{"formula": "gallium nitride (GaN)", "case": "selenium substitutional on nitrogen, charge +1, no free-carrier scattering, 1e20 defects/cm³", "xc": "HSE06 (partly with r²SCAN force constants) + T-matrix and Boltzmann transport", "remark": "the same calculation in r2SCAN missed its lab check on dopants that give free carriers; the defect's scattering is probably a little low", "lattice thermal conductivity perpendicular to the c axis at 300 K [W m-1 K-1]": 124, "lattice thermal conductivity along the c axis at 300 K [W m-1 K-1]": 122}
{"formula": "Rh atom dissolved interstitially in amorphous Ti42C17N41", "case": "relaxed from the largest voids, mean over sites", "xc": "RPBE on r²SCAN geometries", "remark": "not checked against measurements; a learned potential made the glass", "E_sol (ref. bulk Rh) [eV]": 0.46}